{"compound": "hexagonal Si₂W", "system": "substitutional P on the Si site", "method": "r2SCAN with HSE06 band edges", "donor level (+/0) above E_v [eV]": 0.44, "donor level (+/0) below E_c [eV]": 0.00}
{"compound": "trigonal ordered Hg₀.₅Cd₀.₅Te", "space_group": "P3m1, no. 156", "system": "(11-20) surface plane, outermost layer HgCdTe₂, subsurface HgCdTe₂", "method": "r2SCAN+rVV10", "outward shift δz of outer Hg atoms with respect to mid-slab [angstrom]": -0.60, "outward shift δz of outer Te atoms with respect to mid-slab [angstrom]": 0.20, "outward shift δz of outer Cd atoms with respect to mid-slab [angstrom]": -0.62}
{"compound": "Ca3Zn3Te2O12", "space_group": "Ia-3d", "system": "Te on Zn's site", "method": "r2SCAN with HSE06 band edges", "remark": "further charges may be stable", "emission FWHM at 300 K for hole capture in charge state +1 [eV]": 0.70}
{"compound": "cubic ordered Mg₀.₂₅Cd₀.₇₅S", "space_group": "P-43m, no. 215", "system": "substitutional In on the Cd site, at the defect's most favorable μ limit", "method": "r2SCAN+rVV10 with HSE06 band edges", "formation energy ΔE_f with the Fermi level at the center of the bandgap [eV]": -0.48}
{"compound": "Cu2MgSiSeS3", "space_group": "Cm", "system": "F on S's site, site 2a at 0.89 0 0.73", "method": "r2SCAN with HSE06 band edges", "transition level (+/-) above E_v [eV]": 1.60, "transition level (+/-) below E_c [eV]": 1.09}
{"compound": "orthorhombic GeNi₂", "space_group": "Pnma, no. 62", "system": "dilute Sb impurity", "method": "r2SCAN", "remark": "it replaces Ge", "dissolution energy at saturation [eV]": 0.88, "volume difference relative to the pure host [Å³ per solute atom]": 7.1}
{"compound": "BaMgO2", "space_group": "P4/nmm", "system": "Li on Mg's site", "method": "r2SCAN with HSE06 band edges", "remark": "further charges may be stable", "photoluminescence linewidth at 300 K for recombination of a conduction-band electron with the defect in charge state 0 [eV]": 0.56}
{"compound": "orthorhombic Co₂Sn₈Sr", "space_group": "Cccm, no. 66", "system": "(001) surface plane, outermost layer a half-occupied layer of Sr₂Sn₂, subsurface Sn", "method": "r2SCAN", "surface energy [J m⁻²]": 0.64}